DFT results

- defect complex of N_O and H near the interface of amorphous Al2O3 on amorphous InGaZnO4, at a depth of 0.2 Å in amorphous InGaZnO4 from interface 1: hybrid DFT (HSE06) (remark: one site in one model; a metastable level; the passivant doesn't stay bonded at the defect; this method missed its lab check) (+1/0) charge transition level above the VBM of amorphous InGaZnO4 1.14 eV
- N on O's site near the interface of amorphous SiO2 on amorphous InGaZnO4, 0.8 Å into the amorphous InGaZnO4 from interface 1, at a site bonded to 1 Ga + 1 In + 1 Si: hybrid DFT (HSE06) (remark: one site in one model; a metastable level; the glass itself may hold the carrier; includes a wider rearrangement of the stack; not converged with the cell's size; this method missed its lab check) (+3/+2) charge transition level above the VBM of amorphous InGaZnO4 2.51 eV, E_c − E(+3/+2), amorphous InGaZnO4 0.12 eV, (+3/+2) charge transition level above the VBM of amorphous SiO2 2.88 eV, E_c − E(+3/+2), amorphous SiO2 4.59 eV, (+2/+1) charge transition level above the VBM of amorphous InGaZnO4 2.01 eV, E_c − E(+2/+1), amorphous InGaZnO4 0.62 eV
- oxygen interstitial near the heterointerface of an amorphous HfO2 film on amorphous InGaZnO4, 4.5 Å from interface 2 in a-InGaZnO4, bonded to 2 O for q = +2 and to 1 In + 2 Zn for q = -2: hybrid DFT (HSE06) (remark: one site in one model; the glass itself may hold the carrier; the defect moves or rebonds away from this site; not converged with the cell's size; its depth differs with its charge; this method missed its lab check) (0/-2) charge transition level above the VBM of amorphous InGaZnO4 1.77 eV, E_c − E(0/-2), amorphous InGaZnO4 0.85 eV, (0/-2) charge transition level above the VBM of amorphous HfO2 1.22 eV, E_c − E(0/-2), amorphous HfO2 4.33 eV